Zr3CuZn2 (P4mm) by GGA-PBEsol => energy of formation -0.17 eV/atom
lanthanum oxyfluoride (P4/nmm) by GGA-PBEsol (remark: without LO-TO splitting) => top optical phonon 492 cm-1
Al$_2$GaP$_3$ (Imm2), under uniaxial strain of -1% in the [100] direction by GFN1-xTB (tight binding) => energy relative to the unstrained cell 0.685 meV/atom, uniaxial stress, positive in tension -1.032 GPa
Sc2SeS (P63/mmc) by PET-OMat-S (machine-learned potential) => shear modulus (Hill average) 52.07 GPa, Young's modulus (Hill average) 131.2 GPa, energy relative to the R3m structure -33.94 meV/atom, Poisson's ratio (Hill average) 0.260, longitudinal speed of sound in a polycrystal 6.077 km/s, transverse speed of sound in a polycrystal 3.459 km/s
CuRuY (Imma) by HSE (remark: without LO-TO splitting) => top optical phonon 252 cm-1
Ag$_2$Ga$_2$GeO$_6$ (C2/m) by r²SCAN => mean electron mass 0.40 m_e
α-lithium boron nitride, at a pressure of 10 GPa by GGA-PBEsol (remark: without LO-TO splitting) => top optical phonon 1768 cm-1
Na2SnGeCl6 (R3) by PET-MAD-S 1.6 (machine-learned potential) => shear modulus (Hill average) 3.83 GPa, Young's modulus (Hill average) 9.78 GPa, highest zone-centre vibration of the computed cell 300.9 cm⁻¹, energy of mixing from NaGeCl3 and NaSnCl3 in the R3c structure 1.773 meV/atom, Poisson's ratio (Hill average) 0.276, longitudinal speed of sound in a polycrystal 2.250 km/s